DFT results

| crystal | symmetry | method | result |
|---|---|---|---|
| Y₂P | R-3m, No. 166 | r2SCAN+rVV10 | ⟨q_Bader⟩(Y) 1.11 e; ⟨q_Bader⟩(P) -2.22 e |
| Fe₃Ni₂Pd₂ | Cmmm, No. 65 | r2SCAN meta-GGA | ⟨q_Bader⟩(Fe) 0.56 e; ⟨q_Bader⟩(Ni) -0.25 e; ⟨q_Bader⟩(Pd) -0.58 e |
| Y₃ScNi₈ | R3m, No. 160 | r2SCAN meta-GGA | ⟨q_Bader⟩(Y) 1.49 e; ⟨q_Bader⟩(Sc) 1.47 e; ⟨q_Bader⟩(Ni) -0.74 e |
| CsAgCdO2 | Cmme | r2SCAN meta-GGA | ⟨q_Bader⟩(Cs) 0.85 e; ⟨q_Bader⟩(Ag) 0.38 e; ⟨q_Bader⟩(Cd) 1.10 e; ⟨q_Bader⟩(O) -1.16 e |
| Sr2PdZnN | P21/m | r2SCAN meta-GGA | ⟨q_Bader⟩(Sr) 1.40 e; ⟨q_Bader⟩(Pd) -1.23 e; ⟨q_Bader⟩(Zn) 0.20 e; ⟨q_Bader⟩(N) -1.77 e |
| Y₆GaSe₂S₃ | C2/m, No. 12 | r2SCAN meta-GGA | ⟨q_Bader⟩(Y) 1.72 e; ⟨q_Bader⟩(Ga) -2.20 e; ⟨q_Bader⟩(Se) -1.56 e; ⟨q_Bader⟩(S) -1.66 e |
| La2CuSn3 | Cm | r2SCAN meta-GGA | ⟨q_Bader⟩(La) 1.32 e; ⟨q_Bader⟩(Cu) -0.44 e; ⟨q_Bader⟩(Sn) -0.73 e |
| Ga2VMoO6 | C2/c | r2SCAN+U | ⟨q_Bader⟩(Ga) 1.95 e; ⟨q_Bader⟩(V) 1.96 e; ⟨q_Bader⟩(Mo) 1.97 e; ⟨q_Bader⟩(O) -1.30 e |
| Cs₂NaVSe₄ | P2₁/m, No. 11 | r2SCAN+rVV10 | ⟨q_Bader⟩(Cs) 0.80 e; ⟨q_Bader⟩(Na) 0.85 e; ⟨q_Bader⟩(V) 1.46 e; ⟨q_Bader⟩(Se) -0.98 e |
| LaAuBi | C2/m | r2SCAN+rVV10 | ⟨q_Bader⟩(La) 1.54 e; ⟨q_Bader⟩(Au) -0.87 e; ⟨q_Bader⟩(Bi) -0.67 e |
| Ba₄Pt₂Ga₃ | C2/m, No. 12 | r2SCAN meta-GGA | ⟨q_Bader⟩(Ba) 0.92 e; ⟨q_Bader⟩(Pt) -1.40 e; ⟨q_Bader⟩(Ga) -0.30 e |
| BaMgIrAl₂ | P4/mmm, No. 123 | r2SCAN meta-GGA | ⟨q_Bader⟩(Ba) 0.96 e; ⟨q_Bader⟩(Mg) 1.39 e; ⟨q_Bader⟩(Ir) -4.97 e; ⟨q_Bader⟩(Al) 1.31 e |
| Fr₂PaI₆ | Fm-3m, No. 225 | r2SCAN+rVV10 | ⟨q_Bader⟩(Fr) 0.85 e; ⟨q_Bader⟩(Pa) 2.09 e; ⟨q_Bader⟩(I) -0.63 e |
| LaYNi2 | Pmc21 | r2SCAN meta-GGA | ⟨q_Bader⟩(La) 1.10 e; ⟨q_Bader⟩(Y) 1.48 e; ⟨q_Bader⟩(Ni) -1.29 e |
| Fr2LiTlCl6 | Fm-3m | r2SCAN+rVV10 | ⟨q_Bader⟩(Fr) 0.88 e; ⟨q_Bader⟩(Li) 0.92 e; ⟨q_Bader⟩(Tl) 1.41 e; ⟨q_Bader⟩(Cl) -0.68 e |
| BaSr₂Al₆ | P6/mmm, No. 191 | r2SCAN meta-GGA | ⟨q_Bader⟩(Ba) 1.19 e; ⟨q_Bader⟩(Sr) 1.38 e; ⟨q_Bader⟩(Al) -0.66 e |
| Dy6Ni2Sn | Immm | r2SCAN meta-GGA | ⟨q_Bader⟩(Dy) 0.97 e; ⟨q_Bader⟩(Ni) -1.85 e; ⟨q_Bader⟩(Sn) -2.11 e |
| Rb2CaInBr5 | Cmc21 | r2SCAN+rVV10 | ⟨q_Bader⟩(Rb) 0.85 e; ⟨q_Bader⟩(Ca) 1.56 e; ⟨q_Bader⟩(In) 0.69 e; ⟨q_Bader⟩(Br) -0.79 e |
| Mg2NbMoO6 | R3 | r2SCAN+U | ⟨q_Bader⟩(Mg) 1.76 e; ⟨q_Bader⟩(Nb) 2.87 e; ⟨q_Bader⟩(Mo) 1.99 e; ⟨q_Bader⟩(O) -1.40 e |
| Sr₂Au₃Ga₄Sn | P-4m2, No. 115 | r2SCAN meta-GGA | ⟨q_Bader⟩(Sr) 1.42 e; ⟨q_Bader⟩(Au) -1.17 e; ⟨q_Bader⟩(Ga) 0.19 e; ⟨q_Bader⟩(Sn) -0.07 e |
| TiTa₂Nb | P4/mmm, No. 123 | r2SCAN meta-GGA | ⟨q_Bader⟩(Ti) 0.95 e; ⟨q_Bader⟩(Ta) -0.45 e; ⟨q_Bader⟩(Nb) -0.06 e |
| Tl2AgCuF8 | P-1 | r2SCAN+U | ⟨q_Bader⟩(Tl) 1.71 e; ⟨q_Bader⟩(Ag) 0.83 e; ⟨q_Bader⟩(Cu) 1.40 e; ⟨q_Bader⟩(F) -0.71 e |
| Nb₅Pd₂ | I4/mmm, No. 139 | r2SCAN meta-GGA | ⟨q_Bader⟩(Nb) 0.31 e; ⟨q_Bader⟩(Pd) -0.78 e |
| SrPd₄Pt | Cmmm, No. 65 | r2SCAN meta-GGA | ⟨q_Bader⟩(Sr) 1.45 e; ⟨q_Bader⟩(Pd) -0.23 e; ⟨q_Bader⟩(Pt) -0.52 e |